Calculated properties

According to RPBE + Boltzmann transport, MgIn₃ [Pm-3m] (remark: the same calculation in r2SCAN missed its lab check) has a phonon-limited resistivity at 295 K of 9.49 μΩ cm, a phonon-limited resistivity at 373 K of 12.2 μΩ cm and a phonon-limited resistivity at 673 K of 22.9 μΩ cm.
At the PBEsol + Boltzmann transport level, Li₂MgIn [Fm-3m] (remark: the same calculation in r2SCAN missed its lab check) shows a phonon-limited resistivity at 295 K of 8.97 μΩ cm, a phonon-limited resistivity at 373 K of 11.7 μΩ cm and a phonon-limited resistivity at 673 K of 21.7 μΩ cm.
According to r2SCAN + Boltzmann transport with electron-phonon scattering, CrP₂ [C2/m] (axes b < c < a) (remark: this method missed its lab check) has a phonon-limited resistivity at 295 K (from the conductivity's mean over directions) of 46.4 μΩ cm and an electron mean free path at 295 K, as ρλ over the phonon-limited resistivity of 7.55 nm.
At the r2SCAN + Boltzmann transport with electron-phonon scattering level, Sc₃SnC [Pm-3m] (remark: this method missed its lab check) shows a phonon-limited resistivity at 295 K of 25.3 μΩ cm and an electron mean free path at 295 K, as ρλ over the phonon-limited resistivity of 7.82 nm.
At the RPBE + Boltzmann transport with electron-phonon scattering level, YAu [Cmcm] (axes a < c < b) (remark: the same calculation in r2SCAN missed its lab check) shows a phonon-limited resistivity at 295 K (along a) of 25.9 μΩ cm, a phonon-limited resistivity at 295 K (along b) of 36.8 μΩ cm, a phonon-limited resistivity at 295 K (along c) of 28.1 μΩ cm, a phonon-limited resistivity at 295 K (from the conductivity's mean over directions) of 29.6 μΩ cm and an electron mean free path at 295 K, as ρλ over the phonon-limited resistivity of 5.27 nm.
At the r2SCAN + Boltzmann transport with electron-phonon scattering level, B2 YTl (remark: this method missed its lab check) shows a phonon-limited resistivity at 295 K of 34.8 μΩ cm and an electron mean free path at 295 K, as ρλ over the phonon-limited resistivity of 5.46 nm.
According to r2SCAN + Boltzmann transport with electron-phonon scattering, MoPt2-type VNi₂ (axes a < b < c) (remark: this method missed its lab check) has a phonon-limited resistivity at 295 K (along a) of 9.44 μΩ cm, a phonon-limited resistivity at 295 K (along b) of 13.2 μΩ cm, a phonon-limited resistivity at 295 K (along c) of 41.8 μΩ cm, a phonon-limited resistivity at 295 K (from the conductivity's mean over directions) of 14.6 μΩ cm and an electron mean free path at 295 K, as ρλ over the phonon-limited resistivity of 4.72 nm.
According to r2SCAN + Boltzmann transport with electron-phonon scattering, ZrSi2-type HfSi₂ (axes c < a < b) (remark: this method missed its lab check) has a phonon-limited resistivity at 295 K (along a) of 14.1 μΩ cm, a phonon-limited resistivity at 295 K (along b) of 35.9 μΩ cm, a phonon-limited resistivity at 295 K (along c) of 11.7 μΩ cm, a phonon-limited resistivity at 295 K (from the conductivity's mean over directions) of 16.3 μΩ cm and an electron mean free path at 295 K, as ρλ over the phonon-limited resistivity of 13.2 nm.